First-principles data

Q: What does HSE06 give for NaAlSiO4 in I-4, No. 82?
A: The calculated least direct gap is 6.78 eV.

Q: What does HSE06 give for SrGe(AsO4)2 in C2/m?
A: The energy of formation is -1.77 eV/atom.

Q: What does r2SCAN give for CsCuTe in Pnma?
A: The density is 4.23 g/cm³ and the cohesive energy is 2.99 eV/atom.

Q: What does r2SCAN give for Ba2LaNbO6 in C2/m, No. 12?
A: The energy of formation is -3.30 eV/atom.

Q: What does r2SCAN give for LuCo4B in P6/mmm, No. 191?
A: The net moment is 0.80 μB/atom.
Experiment gives it a saturation moment per atom of 0.357 μB.

Q: What does r2SCAN+rVV10 give for CsTl2NbS4 in I-42m, No. 121?
A: The density is 5.19 g/cm³, the energy above competing phases is 19 meV/atom and the cohesive energy is 4.07 eV/atom.

Task: estimate the r2SCAN result for CrTe2 in Fd-3m.
Answer: density 6.21 g/cm³, energy above competing phases 39 meV/atom, cohesive energy 3.02 eV/atom and states at Fermi level 0.43 per eV per atom

Q: What does r2SCAN+rVV10 give for Cs2Ag3TlP2 in R-3m, No. 166?
A: The density is 6.04 g/cm³ and the cohesive energy is 2.73 eV/atom.